First-principles data

[HISS] Pt2TaSe3Te3 (Cm, monoclinic): computed electronic band gap = 0.00 eV
[DD-PBE0] Ge2H12B2N2 (P21/c): computed electronic band gap = 6.50 eV
[SOGGA] Mg2Cd3S4Se (Imm2, orthorhombic): computed electronic band gap = 0.33 eV
[LDA (VWN)] FePt3 (P4/mmm): computed electronic band gap = 0.00 eV
[HSE06+D3(BJ)] WTaS2Se2 (P-3m1, trigonal): computed electronic band gap = 0.00 eV
[vdW-DF2] Sn2ZnY (P4/nmm, tetragonal), +3.6% [100] uniaxial strain: computed electronic band gap = 0.00 eV
[HSE06] LaBaS2F (P4/nmm, tetragonal): computed electronic band gap = 1.35 eV
[HSE06] SrNiPdGeSi (Pma2): computed electronic band gap = 0.00 eV
[GW (G0W0 from r2SCAN)] Sc6S2OSe6 (Imm2, orthorhombic): computed electronic band gap = 4.17 eV
[mBEEF] C5FeO5 (C2/c, monoclinic), 1 GPa: computed electronic band gap = 3.75 eV
[TPSS] Pb4MgSe5 (R-3m, rhombohedral): computed electronic band gap = 0.33 eV
[r²SCAN] Lu2YFr3S6 (C2/m, monoclinic): computed electronic band gap = 2.45 eV